* (01-12) surface of α-AlF3 at its hexacoordinate site, reaction Al* + 3 F* + 3 HCOOH(g) → Al vacancy + Al(HCOO)3(g) + 3 HF(g) at a top Al atom (originally bonded to 6 F), lateral cell area of 1.92 nm²: rev-vdW-DF2//r2SCAN+rVV10 (remark: r2SCAN+rVV10 missed its lab check on which materials etch) net reaction energy per atom removed 4.83 eV
* hexacoordinate site on the (01-12) face of GaF3, reaction Ga* + 3 F* + H(Me2amd)(g) → Ga vacancy + GaF2(Me2amd)(g) + HF(g) (Me2amd = N,N'-dimethylacetamidinate) at a top Ga atom (originally bonded to 6 F), lateral cell area of 2.01 nm²: r2SCAN+rVV10 (remark: this method missed its lab check on which materials etch) net reaction energy per atom removed 3.93 eV
* m-HfO2(-111) fluorinated to 18.3 F per nm², reaction Hf* + 4 F* + CO(g) → Hf vacancy + HfF4(CO)(g) at a top Hf atom (originally bonded to 6 F; already out on the surface, 6.3 Å from its lattice site), surface: rebuilt, cell area: 1.31 nm²: rev-vdW-DF2//r2SCAN+rVV10 (remark: not checked against measurements; the surface has many rebuilt forms, and lower ones may exist; the surface is metastable, as it has a lower form) net reaction energy per atom removed 1.73 eV
* InF3(s) (space group R-3c), etch reaction InF3(s) + 2 N2H4(g) → InF3(N2H4)2(g): rev-vdW-DF2//r2SCAN+rVV10 (remark: only r2SCAN+rVV10 has a lab check's verdict) net reaction energy per atom removed 0.32 eV
* (10-14) MnCl2, reaction Mn* + 2 Cl* + 2 HBr(g) → Mn vacancy + MnBr2(g) + 2 HCl(g) at a top Mn atom (originally bonded to 5 Cl), lateral cell area of 1.58 nm²: rev-vdW-DF2//r2SCAN+rVV10 (remark: r2SCAN+rVV10 missed its lab check on which materials etch) net reaction energy per atom removed 2.13 eV
* (001) SnF4, reaction Sn* + 4 F* + 2 HI(g) → Sn vacancy + SnF2I2(g) + 2 HF(g) at a top Sn atom (originally bonded to 6 F), lateral cell area of 1.65 nm²: ωB97M-V//r2SCAN+rVV10 (remark: r2SCAN+rVV10 missed its lab check on which materials etch) net reaction energy per atom removed 2.89 eV
* CuCl(s) (space group F-43m), etch reaction CuCl(s) + en(g) → CuCl(en)(g) (en = ethylenediamine): RPBE//r2SCAN+rVV10 (remark: only r2SCAN+rVV10 has a lab check's verdict) net reaction energy per atom removed -0.23 eV
* La2O3(s) (space group P-3m1), etch reaction 1/2 La2O3(s) + 3 HCl(g) + NH3(g) → LaCl3(NH3)(g) + 1.5 H2O(g): RPBE//r2SCAN+rVV10 (remark: only r2SCAN+rVV10 has a lab check's verdict; the last uptake includes an O atom's return to its site) net reaction energy per atom removed -1.57 eV
* NiCl2(10-14) plus one NiCl2 unit, reaction Ni* + 2 Cl* + 2 HBr(g) → NiBr2(g) + 2 HCl(g) at the added Ni atom (originally bonded to 4 Cl), lateral cell area of 1.44 nm²: ωB97M-V//r2SCAN+rVV10 (remark: r2SCAN+rVV10 missed its lab check on which materials etch) net reaction energy per atom removed 1.20 eV
* Al2O3(s) (space group R-3c), etch reaction 1/2 Al2O3(s) + 3 HCl(g) + THF(g) → AlCl3(THF)(g) + 1.5 H2O(g): ωB97M-V//r2SCAN+rVV10 (remark: only r2SCAN+rVV10 has a lab check's verdict) net reaction energy per atom removed -0.06 eV
* LaCl3(s) (space group P63/m), etch reaction LaCl3(s) + 2 H(Me2amd)(g) → LaCl(Me2amd)2(g) + 2 HCl(g) (Me2amd = N,N'-dimethylacetamidinate): HSE06-D3(BJ)//r2SCAN+rVV10 (remark: only r2SCAN+rVV10 has a lab check's verdict) net reaction energy per atom removed 4.35 eV
* surface-chlorinated monoclinic HfO2(-111) (Cl coverage: 9.2 atoms/nm²), reaction Hf* + 4 Cl* + 4 Htfac(g) → Hf vacancy + Hf(tfac)4(g) + 4 HCl(g) (tfac = trifluoroacetylacetonate) at a top Hf atom (originally bonded to 4 O and 3 Cl), lateral cell area of 1.31 nm²: HSE06-D3(BJ)//r2SCAN+rVV10 (remark: r2SCAN+rVV10 missed its lab check on which materials etch; includes the strain of a crowded layer; may include a rearrangement of the surface) net reaction energy per atom removed 1.17 eV
* bulk Ni (space group Fm-3m), etch reaction Ni(s) + 2 HCl(g) + N2H4(g) → NiCl2(N2H4)(g) + H2(g): RPBE//r2SCAN+rVV10 (remark: only r2SCAN+rVV10 has a lab check's verdict) net reaction energy per atom removed 0.04 eV
* CuCl2(s) (space group C2/m), etch reaction CuCl2(s) + 2 CH3SH(g) → Cu(SCH3)2(g) + 2 HCl(g): r2SCAN+rVV10 net reaction energy per atom removed 2.03 eV
* MgF2(s) (space group P42/mnm), etch reaction MgF2(s) + 2 Hdmae(g) → Mg(dmae)2(g) + 2 HF(g) (dmae = 2-dimethylaminoethoxide): RPBE//r2SCAN+rVV10 (remark: only r2SCAN+rVV10 has a lab check's verdict) net reaction energy per atom removed 3.41 eV
* (111) CdF2, reaction Cd* + 2 F* + 2 Ga(NMe2)3(g) → Cd vacancy + Cd(NMe2)2(g) + 2 GaF(NMe2)2(g) at a top Cd atom (originally bonded to 7 F), lateral cell area of 1.50 nm²: ωB97M-V//r2SCAN+rVV10 (remark: r2SCAN+rVV10 missed its lab check on which materials etch) net reaction energy per atom removed 4.69 eV
* amorphous-state HfOF2, reaction Hf* + 4 F* + Zn(C2H5)2(g) → Hf vacancy + HfF3(C2H5)(g) + ZnF(C2H5)(g) at a top Hf atom (originally bonded to 6 F), lateral cell area of 1.39 nm²: HSE06-D3(BJ)//r2SCAN+rVV10 (remark: r2SCAN+rVV10 missed its lab check on which materials etch; one site of one small amorphous model) net reaction energy per atom removed 3.56 eV
* fluorinated anatase TiO2(101), with 10.3 F per nm², reaction Ti* + 4 F* + 4 SiH4(g) → Ti vacancy + TiH4(g) + 4 SiH3F(g) at a top Ti atom (originally bonded to 4 O and 2 F), 1.16 nm² cell: ωB97M-V//r2SCAN+rVV10 (remark: r2SCAN+rVV10 missed its lab check on which materials etch) net reaction energy per atom removed 7.64 eV
* adatom-bearing Fe(110), reaction Fe* + 2 HCl(g) + N2H4(g) → FeCl2(N2H4)(g) + H2(g) at the added Fe atom (originally bonded to 4 Fe), lateral cell area of 1.44 nm²: rev-vdW-DF2//r2SCAN+rVV10 (remark: not checked against measurements) net reaction energy per atom removed -1.04 eV
* hexacoordinate site on the (100) face of ScF3, reaction Sc* + 3 F* + 3 HCOOH(g) → Sc vacancy + Sc(HCOO)3(g) + 3 HF(g) at a top Sc atom (originally bonded to 6 F), lateral cell area of 1.62 nm²: HSE06-D3(BJ)//r2SCAN+rVV10 (remark: r2SCAN+rVV10 missed its lab check on which materials etch; includes a rearrangement of the surface; the vacancy's form may be peculiar to r2SCAN+rVV10) net reaction energy per atom removed 4.71 eV
* (110) CoF2, reaction Co* + 2 F* + 2 Al(CH3)3(g) → Co vacancy + Co(CH3)2(g) + 2 AlF(CH3)2(g) at a top Co atom (originally bonded to 5 F), lateral cell area of 1.25 nm²: RPBE//r2SCAN+rVV10 (remark: r2SCAN+rVV10 missed its lab check on which materials etch; its electronic state is in doubt) net reaction energy per atom removed 0.68 eV
* CuBr(s) (space group F-43m), etch reaction CuBr(s) + PMe3(g) → CuBr(PMe3)(g): rev-vdW-DF2//r2SCAN+rVV10 (remark: only r2SCAN+rVV10 has a lab check's verdict) net reaction energy per atom removed -0.13 eV
* β-ZrF4(100), reaction Zr* + 4 F* + iPrOH(g) → Zr vacancy + ZrF3(OiPr)(g) + HF(g) at a top Zr atom (originally bonded to 6 F), 1.54 nm² cell: HSE06-D3(BJ)//r2SCAN+rVV10 (remark: r2SCAN+rVV10 missed its lab check on which materials etch) net reaction energy per atom removed 3.38 eV
* PdCl2(s) (space group Pnnm), etch reaction PdCl2(s) + 2 HBr(g) → PdBr2(g) + 2 HCl(g): rev-vdW-DF2//r2SCAN+rVV10 (remark: only r2SCAN+rVV10 has a lab check's verdict; another spin state is close in energy) net reaction energy per atom removed 2.10 eV
* YF3(010) plus one YF3 unit, reaction Y* + 3 F* + Hhfac(g) → YF2(hfac)(g) + HF(g) at the added Y atom (originally bonded to 6 F), lateral cell area of 1.66 nm²: rev-vdW-DF2//r2SCAN+rVV10 (remark: r2SCAN+rVV10 missed its lab check on which materials etch) net reaction energy per atom removed 2.27 eV
* CoCl2(s) (space group R-3m), etch reaction CoCl2(s) + 2 HNMe2(g) → Co(NMe2)2(g) + 2 HCl(g): rev-vdW-DF2//r2SCAN+rVV10 (remark: only r2SCAN+rVV10 has a lab check's verdict) net reaction energy per atom removed 3.54 eV
* BaF2(s) (space group Fm-3m), etch reaction BaF2(s) + 2 CH3OH(g) → Ba(OCH3)2(g) + 2 HF(g): rev-vdW-DF2//r2SCAN+rVV10 (remark: only r2SCAN+rVV10 has a lab check's verdict) net reaction energy per atom removed 5.15 eV
* LiF(s) (space group Fm-3m), etch reaction LiF(s) + NH3(g) → Li(NH2)(g) + HF(g): ωB97M-V//r2SCAN+rVV10 (remark: only r2SCAN+rVV10 has a lab check's verdict) net reaction energy per atom removed 4.55 eV
* β-ZrF4(100) slab with one ZrF4 unit added, reaction Zr* + 4 F* + 3 CH3OH(g) → ZrF(OCH3)3(g) + 3 HF(g) at the added Zr atom (originally bonded to 6 F), lateral cell area of 1.54 nm²: ωB97M-V//r2SCAN+rVV10 (remark: r2SCAN+rVV10 missed its lab check on which materials etch) net reaction energy per atom removed 3.33 eV
* fluorinated (110)-oriented rutile SnO2 with a surface fluorine concentration of 9.3 atoms nm⁻², reaction Sn* + 4 F* + Zn(C2H5)2(g) → Sn vacancy + SnF3(C2H5)(g) + ZnF(C2H5)(g) at a top Sn atom (originally bonded to 5 O and 1 F), lateral cell area of 1.29 nm²: r2SCAN+rVV10 (remark: this method missed its lab check on which materials etch; sensitive to the slab's thickness) net reaction energy per atom removed 4.94 eV
* CaO(100) at zero adsorbate coverage, reaction Ca* + 2 HCl(g) + TMEDA(g) → Ca vacancy holding 2 H + CaCl2(TMEDA)(g) (TMEDA = tetramethylethylenediamine) at a top Ca atom (originally bonded to 5 O), lateral cell area of 1.37 nm²: rev-vdW-DF2//r2SCAN+rVV10 (remark: not checked against measurements) net reaction energy per atom removed -1.71 eV
* β-phase PbF2(111), reaction Pb* + 2 F* + HCOOH(g) → Pb vacancy + PbF(HCOO)(g) + HF(g) at a top Pb atom (originally bonded to 7 F), lateral cell area of 1.35 nm²: rev-vdW-DF2//r2SCAN+rVV10 (remark: r2SCAN+rVV10 missed its lab check on which materials etch; may include a rearrangement of the surface; the vacancy's form may be peculiar to r2SCAN+rVV10) net reaction energy per atom removed 3.08 eV